Simulation summary

Pd2AuTl (space group Pm-3m) / PET-MAD-S 1.6 (machine-learned potential) / shear modulus (Hill average) 14.53 GPa / Young's modulus (Hill average) 41.93 GPa / highest zone-centre vibration of the computed cell 157.7 cm⁻¹ / energy relative to the Fm-3m order 58.78 meV/atom / Poisson's ratio (Hill average) 0.442
Ti2Ag5 (space group I4/mmm) / EAM (force field) / shear modulus (Hill average) 29.51 GPa / Young's modulus (Hill average) 80.49 GPa / elastic constant C11 150.1 GPa / elastic constant C12 55.08 GPa / elastic constant C13 89.05 GPa / elastic constant C33 119.8 GPa
Zr2MnIr2CoAl2 (space group P-4m2) / MACE-MPA-0 (machine-learned potential) / shear modulus (Hill average) 66.12 GPa / Young's modulus (Hill average) 175.7 GPa / elastic constant C11 279.5 GPa / elastic constant C12 86.51 GPa / elastic constant C13 148.4 GPa / elastic constant C33 209.4 GPa
Hg3BeS4 (space group R3m) / PET-OMAD-S (machine-learned potential) / shear modulus (Hill average) 17.33 GPa / Young's modulus (Hill average) 47.51 GPa / elastic constant C11 74.75 GPa / elastic constant C12 45.02 GPa / elastic constant C13 50.44 GPa / elastic constant C33 132.8 GPa